First-principles data

Y3InP (Pnma, #62); r²SCAN+rVV10; ωp: 2.35 eV; Fermi-surface rms average of vF: 3.16 ×10⁵ m/s; ρλ: 31.1 ×10⁻¹⁶ Ω m²; minimum plasma frequency: 0.85 eV; ωp,max: 3.78 eV; ρ × λ (best axis): 12.7 ×10⁻¹⁶ Ω m²
V3CrPt12 (P4/mmm, #123); r2SCAN; ωp: 3.79 eV; Fermi-surface rms average of vF: 2.90 ×10⁵ m/s; ρλ: 11.5 ×10⁻¹⁶ Ω m²; minimum plasma frequency: 3.27 eV; ωp,max: 4.02 eV; ρ × λ (best axis): 10.4 ×10⁻¹⁶ Ω m²